{"formula": "Sn2HfRuO6", "sg": "Fm-3m", "xc": "DFT (PBEsol)", "remark": "doubtful: the run may have ended in a false, metastable or unconverged electronic or spin state", "total magnetic moment per atom [μB/atom]": 0.00}